Calculated properties

monoclinic hafnium oxide, complex formed by a Ca dopant on a Hf site and a W dopant on a Hf site, charge +1, spin 1/2, about C1 symmetry, nucleus: Hf with 7 O at 2.04 to 2.23 Å, 2.22 Å from the atom with the most spin
functional: PBEsol on HSE06 geometries
remark: this charge is never the stable one; the isotropic part lacks core polarization
isotropic ¹⁷⁷Hf hyperfine coupling a: -12.1 MHz
axial ¹⁷⁷Hf hyperfine coupling b (A∥ = a + 2b): -0.40 MHz